Simulation summary

Mg2HgZn3S6 in Cm, #8, V_{S}^{×} defect (next to 1 Hg, 2 Mg and 1 Zn), 36 atoms per supercell, pure elements as reference
functional: HSE06
formation energy: 2.57 eV

PtSnV2Se8 in C2/m, #12, 2D sheet, 1L
functional: rVV10
formation energy: -0.29 eV atom⁻¹

Al3BAs4 in Cm, #8
functional: r²SCAN
formation energy: -0.37 eV atom⁻¹

CsZnInCl6 in P312, #149
functional: PET-OMat-S (machine-learned potential)
formation energy: -1.52 eV atom⁻¹